DFT results

formula & case & functional & remark & segregation energy relative to the film centre, negative if favourable [eV per Nd] \\
\hline
m-ZrO$_{2}$ (001) slab in vacuum (P21/c, 6 cation layers) & 2×1 cell with bare faces: 2 Nd substituted for Zr, 1 V_O, 54 Å² cell, dopant layer = 2nd cation layer from the surface & PBEsol on r²SCAN+rVV10 geometries & the same calculation in r2SCAN+rVV10 missed its lab check; includes a lasting rearrangement of the host; the doped film is only metastable with the dopants in the middle; includes a rearrangement of a face with the dopants in the middle & -0.558 \\